Computed values

LaYCu2GeSi (space group P3m1, No. 156) by r2SCAN → plasma frequency 2.48 eV, rms Fermi velocity 4.11 ×10⁵ m/s, resistivity times mean free path 37.4 ×10⁻¹⁶ Ω m², lowest plasma frequency 1.65 eV, highest plasma frequency 2.80 eV, resistivity times mean free path along best axis 31.4 ×10⁻¹⁶ Ω m²
C6H5O3N (space group P2_1, No. 4) by r2SCAN+rVV10 → nearest neighbours (H–N) 1.04 Å, nearest neighbours (H–O) 1.04 Å, nearest neighbours (C–H) 1.08 Å, nearest neighbours (C–O) 1.24 Å, nearest neighbours (C–N) 1.33 Å
CePm2PN5 (space group I4/mcm, No. 140) by r2SCAN → mean electron mass 31.00 electron masses
Rb8H3Cl4F (space group R-3m, No. 166) by r2SCAN+rVV10 → mean Bader charge (Rb) 0.82 e, mean Bader charge (H) -0.77 e, mean Bader charge (Cl) -0.85 e, mean Bader charge (F) -0.89 e